First-principles data

Within DFT-r2SCAN, the rock-salt TaC(001) / hcp Ru(0001) junction (lower crystal first, 3:5 ratio of surface cells, max. strain 2.5%, 14° between close-packed directions of adjacent crystals) (remark: an idealized interface) is found to have an interlayer spacing (between the lower TaC and the upper Ru) of 2.21 Å, a shortest C–Ru distance across the interface between the lower TaC and upper Ru slabs of 2.13 Å and a shortest Ta–Ru distance across the interface between the lower TaC and upper Ru slabs of 2.55 Å.
A random O atom in amorphous In-Ga-Zn oxide (In:Ga:Zn = 2:1:1) (defect-free) was studied in LAK with a full core hole on r2SCAN geometries (remark: such values missed their lab check; a learned potential made the glass), where its O K-edge absorption centroid (528–548 eV, 1 eV broadening, calibrated to the measured ZnO peak, maximum over 32 sites) equals 539.08 eV, its O K-edge centroid scatter (1σ, 32 sites) equals 0.27 eV, its centroid of the O K-edge X-ray absorption spectrum from 528 to 548 eV, broadened by 1 eV, aligned to the experimental peak of ZnO and averaged over the 4 O sites coordinated by 2 In and 1 Ga equals 538.79 eV, its center of gravity of the O K-edge absorption from 528 to 548 eV (mean of the 4 sites coordinated to 2 In, 1 Ga and 1 Zn, with 1 eV broadening, energy scale calibrated to the measured ZnO peak) equals 538.60 eV, its mean O K-edge centroid energy for O bonded to 3 In (4 sites, 528–548 eV window, 1 eV broadening, calibrated against the experimental ZnO peak) equals 538.13 eV and its centroid of the O K-edge X-ray absorption spectrum from 528 to 548 eV, broadened by 1 eV, aligned to the experimental peak of ZnO and averaged over the 5 O sites coordinated by 3 In and 1 Zn equals 538.23 eV.
near-interface O vacancy in GeO2/Ge(001) (0.1 Å deep in amorphous GeO2 measured from interface 2, site bonded to 2 Ge atoms, Fermi level at the VBM of Ge, O2 molecules as reservoir) was studied in DFT-HSE06 (remark: one site in one model; not checked against measurements), where its formation energy, charge state 0 equals 2.70 eV, its formation energy, charge state -1 equals 4.61 eV and its formation energy, charge state -2 equals 5.25 eV.
Within ωB97M-V/SMD//B3LYP-D4 with 12 explicit outer waters and a learned potential's vibrations, the aqueous conversion of [Y(HPO4)(H2O)7]⁺ (dodecahedral, singlet, ligand bound by 1 phosphoryl O, protonated at phosphoryl O) to [Y(HPO4)(H2O)7]⁺ (square antiprismatic, singlet, ligand bound by 1 phosphoryl O, protonated at phosphoryl O) (ligand, in any protonation state: phosphate) (remark: not checked against measurements; unsure by about 10 kJ/mol) is found to have a ΔG°(25 °C) of 3.0 kJ/mol.
Within r2SCAN on r2SCAN+rVV10 geometries, a surface Zr atom (bonded to 6 O, and to N of the adsorbate; 1.3 Å below the adsorbate-free surface's top heavy atom; one of 2 alike) beside reacted SiMe3(NHSiMe3) (split into C3H9Si (on O) and C3H10NSi (on Zr)) on pristine (-111) facet of m-ZrO2 (coverage = 0.75/nm2) (remark: other products may be lower) is found to have a net Bader charge of the zirconium atom in the ground state of 2.62 e, a Bader charge of Zr with the core hole (hole charge included) of 2.64 e and a range (max − min) of Zr 3d5/2 shifts over like atoms in the initial-state approximation of 0.29 eV.
One He atom in porous OSG (SiCOH) network of composition Si27C18O45H54 with three Si atoms for every two methyl groups (at the migration bottleneck of one glass model, centred 2.95 Å from the nearest atom before gas insertion, tightest contact 2.96 Å from guest He to host H) was studied in r2SCAN+rVV10 (remark: not checked against measurements; the glass is a bond-switching model), where its ETS − E_gas for permeation (TS: highest point of the easiest path through the glass, gas: free-gas reference state) equals -0.01 eV, its migration energy Em (deepest site to the peak of the lowest-barrier path across the glass) equals 0.02 eV and its change in the permeation barrier due to zero-point motion equals 0.01 eV.
the reactant complex (RC) of the protolysis NiCl2(g) + CH3OH(g) → Ni(CH3O)Cl(g) + HCl(g) (multiplicity = 3) was studied in PBE0-D3(BJ)//ωB97X-D3(BJ) (remark: not checked against measurements), where its enthalpy change from the free reactants at 298 K equals -90.4 kJ/mol.
Within HSE06 on r2SCAN geometries, an H atom (neighbours Ga at 1.61 Å (which has 4 O), In at 2.03 Å (5 O); nearest O at 2.48 and 2.65 Å) at an O vacancy holding one H (charge +1; as H on metal; the missing O was bonded to 1 In and 2 Ga; nearest metals Ga at 1.5 Å, Ga at 2.0 Å, In at 2.5 Å, In at 3.2 Å and Ga at 3.6 Å) in amorphous InGaZnO4 (cooled at 3 K/ps) (remark: such values missed their lab check, which had only other elements; a learned potential made the glass; includes a lasting rearrangement of the glass) is found to have an electric quadrupole coupling constant C_Q of the ²H nucleus of 0.094 MHz and a η (EFG) of 0.08.
zinc blende Al0.67Sc0.33N with Mg on 4.17% of the cation sites and O on 4.17% of the anion sites (stress-free, one quasi-random Al30Sc16Mg2N46O2 cell) was studied in DFT-r2SCAN (remark: not checked against measurements), where its lattice constant a equals 4.547 Å.
Within DFT (LDA), layered hexagonal GaN (layers constrained to be planar) with 16.7% of all cations replaced by Sc, exclusively in alternate basal planes (Ga40Sc8N48 periodic cell, no epitaxial constraint, relaxed lattice) (remark: not checked against measurements) is found to have a ΔE vs. wurtzite (B4) of 332.7 meV per formula unit.
the Si–As pair (neutral atoms, isolated) (lowest electronic state found, relative to the separated-atom limit) was studied in scalar-relativistic LDA (remark: not checked against measurements), where its interaction potential at an internuclear distance of 1.1 Å equals 47.09 eV, its interaction potential at an internuclear distance of 1.2 Å equals 30.12 eV, its interaction potential at an internuclear distance of 1.3 Å equals 18.29 eV, its interaction potential at an internuclear distance of 1.4 Å equals 10.04 eV, its interaction potential at an internuclear distance of 1.5 Å equals 4.388 eV and its interaction potential at an internuclear distance of 1.6 Å equals 0.627 eV.
Within RPBE//rev-vdW-DF2, the reaction AlF3* → AlF2* + F* on Al-terminated RuAl(100) (remark: this method puts whole depositions too far uphill) is found to have a reaction energy E_rxn, non-interacting separate adsorbates of 0.63 eV.
Within r2SCAN+rVV10, the reaction PhPO3H2 → C6H6O3P* + H* (by O-H scission; PhPO3H2 = phenylphosphonic acid) on bare Cu(111) (0.88 nm² cell) (remark: not checked against measurements) is found to have a reaction energy from the separated reactants to the adsorbed products of -2.00 eV.
the gas-phase dissociation SnMeF2⁻ → SnF2⁻ + CH3 was studied in ωB97M-V//ωB97X-D3(BJ) (remark: not checked against measurements), where its 0 K dissociation energy equals 2.56 eV.
A Ga atom (with a share of the trapped electrons; neighbours O at 1.85, 1.85 and 1.97 Å; nearest metal Ga at 2.51 Å; 1.62 Å from the defect) at an O vacancy (charge 0; the missing O was bonded to 3 Ga; nearest metals Ga at 1.4 Å, Ga at 1.6 Å, Ga at 2.1 Å, Ga at 2.8 Å and Ga at 3.4 Å) in In-Ga-Zn oxide (amorphous, 1:4:1 metal atomic ratio) was studied in DFT-r2SCAN (remark: a learned potential made the glass), where its excess s-electron population in the atomic sphere over that of the same atom in the absence of the defect equals 0.09.
Within DFT-r2SCAN, Hf0.5Zr0.5O2:Y,H (P21/c monoclinic) with 3.12% cation-site Y and 1.56% anion-site H (σ = 0, single SQS configuration, Zr16Hf15YO63H) (remark: not checked against measurements) is found to have a shortest cell edge in the pseudocubic setting of 5.145 Å, an intermediate pseudo-cubic cell parameter of 5.204 Å and a longest pseudocubic axis of 5.323 Å.
Within rev-vdW-DF2, N(CH3)2/NiSi2(111) adlayer system with Si termination (A = 1.15 nm²) (remark: not checked against measurements) is found to have an average formation energy per adsorbate at a coverage of 0.9 nm⁻², relative to gas-phase CH4, NH3 and H2 of 0.87 eV, an average formation energy per adsorbate at a coverage of 1.7 nm⁻², relative to gas-phase CH4, NH3 and H2 of 0.86 eV, an average formation energy per adsorbate at a coverage of 2.6 nm⁻², relative to gas-phase CH4, NH3 and H2 of 0.87 eV, an average formation energy per adsorbate at a coverage of 3.5 nm⁻², relative to gas-phase CH4, NH3 and H2 of 0.92 eV, an average formation energy per adsorbate at a coverage of 4.3 nm⁻², relative to gas-phase CH4, NH3 and H2 of 1.04 eV and an average formation energy per adsorbate at a coverage of 5.2 nm⁻², relative to gas-phase CH4, NH3 and H2 of 1.26 eV.
The reaction Si-O + HBr → Si-Br + H-O of one molecule with one Si-O bond in PSG with a 1:8 P:Si atomic ratio (modeled as Si32P4O74) (one bond chosen as representative, 1.62 Å long, coordination 4 O at the attacked Si and 2 Si at the leaving O, angle at that O 148°) was studied in r2SCAN+rVV10 (remark: barely checked against measurements; the glass is a bond-switching model; probably about 0.2 eV too low, to judge by coupled cluster on molecules), where its ETS (vs. free gas + empty glass) equals 1.87 eV and its activation energy relative to the molecule's lowest-energy state next to the bond equals 0.93 eV.
hydrogen interstitial defect in amorphous In-Ga-Zn oxide of metal composition In:Ga:Zn = 5:1:3 (+1 charge state, In–OH–Zn hydroxyl, d(In–O) = 2.11 Å, d(Zn–O) = 2.13 Å, d(H···O) = 1.62 Å to the next O) was studied in DFT-r2SCAN (remark: a learned potential made the glass; this method's wavenumbers just missed their lab check), where its harmonic ν(O-H) equals 2839 cm-1, its O-H bond length equals 1.008 Å and its Bader charge of the hydrogen atom equals 0.61 e.
Within harmonic transition-state theory on rev-vdW-DF2, loss of one Cl atom from adsorbed SiCl2I to the surface, forming SiClI* and Cl*, on Si-terminated Mo3Si(110) (remark: this method missed its lab check on barriers) is found to have a log10(kf/s⁻¹) at 200 °C of 9.2, a log10(kf/s⁻¹) at 300 °C of 9.9, a log10(kf/s⁻¹) at 400 °C of 10.3 and a log₁₀(k_−1/s⁻¹), reverse step, per site with θ = 1 for each reacting adsorbate, T = 300 °C of 10.8.
Within r2SCAN-D4//ωB97X-D3(BJ), the gas-phase dissociative ionization e⁻ + AlCl2(Me-amd) → AlCl2⁺ + Me-amd + 2 e⁻ (Me-amd: N,N'-dimethylacetamidinato) (remark: not checked against measurements) is found to have an Eth (thermochemical, 0 K) of 13.01 eV.
Within ωB97M-V//PBE0-D3(BJ), the gas-phase reaction Fe(CO)4(CNMe) → Fe(CO)4 + CNMe (CNMe: methyl isocyanide) (remark: this method missed its lab check; unsure, as CCSD(T) disagrees; a ground state's spin is unsure) is found to have a BDE at 298 K of 154.7 kJ/mol, a reaction free energy at 298 K and 1 bar of 105 kJ/mol, a reaction free energy at 500 K and 1 bar of 68 kJ/mol and a reaction free energy at 700 K and 1 bar of 32 kJ/mol.
the bimolecular gas-phase insertion step SiCl2 + AlH(CH3)2 → Al(SiHCl2)(CH3)2 was studied in PBE0-D3(BJ)//ωB97X-D3(BJ), where its ΔH of reaction at 298 K equals -160.1 kJ/mol.
GaMe2Cl adsorbed on hydroxylated α-Al2O3(0001), with 15.3 bridging OH per nm² (coverage 0.73 per nm², intact) was studied in r2SCAN+rVV10, where its deformation energy of the substrate equals 0.41 eV, its distortion energy of the adsorbate, E_dist,ads equals 0.69 eV, its E_int between the deformed adsorbate and surface equals -2.61 eV and its nonlocal dispersion contribution to the adsorption energy equals -0.41 eV.